We ran r2SCAN+rVV10 on tetragonal EuAc2O4Cl (No. 123) and found that its maximum magnetic moment on an individual atom is 6.05 μB, its saturation magnetization is 0.00 T and its energy change from FM to the most stable non-FM ordering is -2 meV per magnetic atom. We ran HSE06 on rhombohedral AlBO3 (No. 148) and found that its calculated E_g^dir is 7.32 eV. When rhombohedral Zr2TiI6 (No. 166) is calculated with r2SCAN+rVV10, the maximum magnetic moment on an individual atom is 1.51 μB, the saturation magnetization is 0.00 T and the energy change from FM to the most stable non-FM ordering is -106 meV per magnetic atom. We ran r²SCAN on hexagonal LiMn6Ga2Sn4 (No. 191) and found that its calculated bandgap energy is 0.00 eV.